Formula	Symmetry	Method	ΔE$_{f}$ [eV/atom]
ordered Ga$_{0.25}$Al$_{0.75}$Sb$_{0.5}$As$_{0.5}$	Pmm2	HSE06	-0.4